Computed values

monoclinic HfTi3O8 (hafnium titanium oxide) (P2/c)
functional: r2SCAN+rVV10
volume: 10.4 Å^3/atom

orthorhombic Na3InSb2 (sodium indium antimonide) (Ibam)
functional: r2SCAN+rVV10
bulk modulus K: 22 GPa

tetragonal Nb2S (niobium sulfide) (P4/nmm)
functional: GGA-PBEsol
calculated energy gap: 0.00 eV

MgNbO3 (R3c), (10-14) surface
functional: r2SCAN meta-GGA
surface energy per unit area: 1.28 J/m^2

cubic Os2HfSi (osmium hafnium silicide) (Fm-3m)
functional: r2SCAN meta-GGA
calculated direct band gap: 0.85 eV

orthorhombic SrAu2SnSe4 (strontium gold tin selenide) (C2221), (011)-oriented surface
functional: r2SCAN meta-GGA
ionization potential: 5.76 eV

Al12Zr35N25 (C2/m)
functional: GGA-PBEsol
formation energy from the elements: -1.50 eV per atom

trigonal Mg4SnGe11Se24 (P312)
functional: HSE06 hybrid DFT
calculated energy gap: 0.71 eV